First-principles data

compound & case & theory & remark & vacuum-level shift upon adsorption (vs. the adsorbate-free surface) [eV] \\
\hline
trimethylsilylated α-cristobalite SiO2(101) (2.4 OSiMe3/nm², 2.4 OH/nm²) & intact adsorbed SiF2, surface concentration Γ = 0.61 nm⁻² & r²SCAN on r²SCAN+rVV10 geometries & one of several forms of this termination; at best metastable, as a reacted form is lower & 0.19 \\
clean (101) face of TiO2 in the anatase structure & intact adsorbed HF, surface concentration Γ = 0.86 nm⁻² & r²SCAN on r²SCAN+rVV10 geometries & - & 0.04 \\
F-terminated monoclinic HfO2(001) (7.6 bridging F/nm²) & intact adsorbed RuO4, surface concentration Γ = 0.95 nm⁻² & r²SCAN on r²SCAN+rVV10 geometries & one of several forms of this termination; the surface is metastable, as it has a lower form & -0.48 \\
Si0.5Ge0.5(100), with OH on each dimer's Si and H on its Ge, on alternate sides of the row & adsorbed product of the step O-H* + Ti(NMe2)4 → O-Ti(NMe2)3* + HNMe2, coverage 0.82 per nm² & r²SCAN on r²SCAN+rVV10 geometries & one random arrangement of the alloy; the product may have lower forms & -0.29 \\
pristine (0001) facet of α-phase Al2O3 & intact adsorbed TaF5, surface concentration Γ = 0.73 nm⁻² & r²SCAN on r²SCAN+rVV10 geometries & - & 0.74 \\